When rhombohedral boron monoselenide (space group R3m) is calculated with HSE06, the calculated minimum direct energy gap is 3.988 eV.
We ran PBEsol on hexagonal GdLaO3 (space group P63/mmc) and found that its cell volume per atom is 17.0 Å3/atom.
When monoclinic AgIrPt4Al8 (space group P2/m) is calculated with PET-OMat-S (machine-learned potential), the arithmetic mean of the Voigt and Reuss shear moduli is 69.57 GPa, the E_Hill is 180.4 GPa, the ν (Hill average) is 0.297, the polycrystalline longitudinal elastic wave velocity v_l is 4.976 km/s, the polycrystalline transverse sound velocity is 2.674 km/s and the Debye temperature derived from elastic moduli is 354.2 K.
When triclinic ScAgSn2Se4 (space group P-1) (ordered variant in P-1) is calculated with HSE06 (remark: doubtful: it includes the strain energy of another functional's geometry), the E − E(P2/m ordering) is -40.08 meV/atom.
When tetragonal Au7Pt (space group I4/mmm) is calculated with EAM (force field) (remark: without LO-TO splitting), the maximum zone-center phonon frequency (no LO-TO splitting) is 126 1/cm.
We ran r2SCAN on tetragonal MgHg2S2Se (space group I4mm) and found that its density of states within about 0.2 eV of the Fermi energy is 0.197 states/eV per atom.
We ran LDA on tetragonal Nb5Mn (space group P4/mmm) (under uniaxial strain of -1% in the [100] direction) and found that its density of states within about 0.2 eV of the Fermi energy is 0.948 states/eV per atom.
We ran optB88-vdW on rhombohedral ordered In0.5Al0.5S (space group R-3m) and found that its bulk elastic modulus is 57 GPa.
When tetragonal SmRuGe (space group P4/nmm) (lattice parameters set to SmFeGe values) is calculated with HSE06, the calculated E_gap is 0.00 eV.
We ran HSE06 on Cu3Te6BrCl2 (space group P1) and found that its cell volume per atom is 27.1 Å3/atom.
We ran r2SCAN on tetragonal dihafnium silicide (space group I4/mcm) (under uniaxial strain of -1.5% in the [100] direction) and found that its cell volume per atom is 18.3 Å3/atom.
When cubic YMnNi4 (space group F-43m) is calculated with r2SCAN, the magnetization M is 0.93 μ_B/atom.
We ran revM06 on C6H10O6 (space group C2) (at 6 GPa) and found that its calculated minimum direct energy gap is 7.833 eV.
When orthorhombic TaGe (space group Immm) is calculated with revTPSS, the calculated E_gap is 0.00 eV.
When orthorhombic Sn4SSeTe2 (space group Cmmm) is calculated with PET-OMAD-S (machine-learned potential), the bulk elastic modulus is 49 GPa.
We ran LDA on RbCuF6 (space group R-3m) (remark: doubtful: it includes the strain energy of another functional's geometry) and found that its formation energy per atom is -1.52 eV atom⁻¹.